crystal; space group; system; experiment; functional; remark; result
Fe2Pd6Ag; -; film, in (001) orientation,, about 8 Å thick, orientation given in the ordered crystal's axes, with manganese in place of the outermost iron; -; HSE12s; -; magnetic moment per atom 1.15 μB per atom
Rh4InSn6; I-42m; (001) surface, 9.7 Å film; -; WC; -; electron work function 4.46 eV
cubic Ba2CuPoO6; Fm-3m, #225; substitutional Te impurity at the Po site (TePo), 1 of 4 replaced; -; GGA-PBEsol; -; mean density of states in a window of roughly ±0.4 eV centred on E_F 0.301 states/eV per atom
Hf2NiGeSi; C2/m; -; -; GGA-PBEsol; -; "mean density of states in a window of roughly ±0.2 eV centred on E_F 0.526 states/eV per atom; VRH shear modulus G 85.21 GPa; Hill-averaged Young's modulus 218.8 GPa; Poisson's ratio (Hill) 0.284; longitudinal wave velocity of the polycrystalline aggregate 5.077 km s⁻¹; aggregate shear-wave velocity V_S 2.788 km s⁻¹"
rhombohedral Ba2SrV2O8; R-3m, #166; neutral Sr-on-Ba antisite defect (Sr_Ba), vs. pure elements, 26 atoms/cell; -; r²SCAN; -; formation energy E_f 0.16 eV
rhombohedral CsRbSrSe2O8; R3m, #160; -; -; MACE-MPA-0 (machine-learned potential); -; average volume per atom 18.1 Å³/atom
RbTl2InBr4; P2/m; neutral Tl-on-Br antisite (next to 1 In, 2 Rb and 3 Tl), 32-atom cell; -; r²SCAN; -; calculated energy gap between occupied and unoccupied states 0.000 eV
monoclinic Au3InSbBi; P2_1/m, #11; -; -; GGA-PBEsol; -; "cell length a 7.400 angstrom; length of lattice vector b 4.089 angstrom; c 8.852 angstrom; mass per unit volume 12.86 g/cm^3; mean nearest-neighbor separation 2.815 angstrom; conventional unit-cell parameter β 91.70 deg"
FrKAg2Te2; P-3m1; Bi substituting for Te, 1 in 8; -; HSE06; doubtful; "calculated widest gap in the density of states around E_F 0.694 eV; total magnetic moment per cell 0.000 μ_B; maximum site-projected spin moment 0.000 μ_B"
trigonal ordered InP0.5As0.25Sb0.25; P3m1, #156; neutral vacancy on the In sublattice (VIn) (next to 3 P and 1 Sb), 32-atom simulation cell; -; HSE06; -; calculated energy gap between occupied and unoccupied states 0.000 eV
monoclinic ordered In0.25Al0.75P; Pm, #6; substitutional B impurity at the Al site (BAl) (site 2 of 3), 1 of 12 replaced; -; r²SCAN; -; "cell length a 6.400 angstrom; length of lattice vector b 3.886 angstrom; c 6.770 angstrom; average of the 4 shortest interatomic distances from the doping site 2.058 angstrom; ΔV/V (per-atom volumes) -3.172 %"
trigonal Ti6GeSi2; P31m, #157; substitutional Hf impurity at the Ti site (HfTi) (11-fold site), 1 of 18 replaced; -; AM05; -; mean density of states in a window of roughly ±0.4 eV centred on E_F 0.709 states/eV per atom
CsCl-type NpAs; Pm-3m; -; -; GGA-PBEsol; -; calculated bandgap 0.00 eV
Ca2MgCu2; P-3m1; neutral N interstitial, 30-atom cell; -; GGA-PBEsol; -; mean density of states in a window of roughly ±0.4 eV centred on E_F 0.581 states/eV per atom
orthorhombic ScBiO3; Pnma, #62; (100)-oriented surface, film 5.8 angstroms in thickness; -; LDA; -; ionization energy 5.74 eV
trigonal LaPtSbO6; P312, #149; (11-20)-oriented surface, film 10.5 angstroms in thickness; -; vdW-DF2; -; calculated E_g^dir 0.788 eV
monoclinic W2P3; C2/m, #12; neutral interstitial O (O_i), 30-atom simulation cell; -; HSE06; -; mean density of states in a window of roughly ±0.4 eV centred on E_F 0.272 states/eV per atom
trigonal ordered Ta0.5Nb0.5MoC; P3m1, #156; substitutional Zr impurity at the Ta site (ZrTa), 1 of 4 replaced; -; r²SCAN; -; mean density of states in a window of roughly ±0.4 eV centred on E_F 0.372 states/eV per atom
Nb5V; C2/m; -; -; r²SCAN; -; calculated bandgap 0.00 eV
monoclinic BaTiO3 (barium metatitanate); C2/c, #15; (110)-oriented surface, film 15.1 angstroms in thickness; BaTiO3 (phase not stated): electron affinity 3.82 eV (conduction band minimum relative to vacuum); HSE06; -; E_vac − E_CBM 1.25 eV
BeHgS2; R3m; (11-20) surface, 5.6 Å film; -; LDA; -; E_vac − E_CBM 4.46 eV
trigonal TiMoSe3Te; P3m1, #156; substitutional As impurity at the Se site (AsSe) (site 2 of 3), 1 of 12 replaced; -; r²SCAN; -; mean density of states in a window of roughly ±0.4 eV centred on E_F 0.445 states/eV per atom
tetragonal NiAgCu2; I4/mmm, #139; -; -; PET-OMat-S (machine-learned potential); -; "VRH shear modulus G 41.83 GPa; Hill-averaged Young's modulus 114.1 GPa; elastic stiffness constant C11 168.3 GPa; elastic stiffness constant C12 122.6 GPa; elastic stiffness constant C13 127.6 GPa; elastic stiffness constant C33 167.6 GPa"
cubic SiN2; Pa-3, #205; -; -; HSE06; -; calculated bandgap 6.91 eV
Mg2CdHgSe4; I-42m; -; -; BLYP+D3; -; "calculated widest gap in the density of states around E_F 1.218 eV; calculated energy gap between occupied and unoccupied states 1.218 eV"
CsAc2F7; Cmmm; (100) surface, 15.5 Å film; -; HSE06; -; "mean nearest-neighbor separation 2.502 angstrom; slab thickness between the outermost nuclei 14.65 angstrom; smallest interatomic separation 2.326 angstrom"
α-tellurium(IV) oxide; P4_12_12, #92; substitutional W impurity at the Te site (WTe), 1 of 8 replaced; -; r²SCAN; -; energy of substitution -0.98 eV
tetragonal Ga2S2Te; I4_1md, #109; substitutional Nb impurity at the Ga site (NbGa), 1 of 16 replaced; -; GGA-PBEsol; doubtful; calculated widest gap in the density of states around E_F 1.058 eV
monoclinic V11Ru; C2/m, #12; substitutional Mn impurity at the vanadium site (Mn_V) (site 1 of 5), 1 of 22 replaced; -; r²SCAN; -; mean density of states in a window of roughly ±0.4 eV centred on E_F 1.192 states/eV per atom
tetragonal Sc4PdAg3; P4/mmm, #123; (110)-oriented surface, film 7.1 angstroms in thickness; -; HSE06; -; calculated bandgap 0.00 eV
Sc5Ga3; C2/m; In substituting for Ga (site 2 of 2), 1 in 12; -; vdW-DF-C09; -; mean density of states in a window of roughly ±0.4 eV centred on E_F 0.978 states/eV per atom
tetragonal CsKPdH2; I4mm, #107; (110)-oriented surface, film 9.0 angstroms in thickness; -; LDA; -; calculated E_g^dir 1.464 eV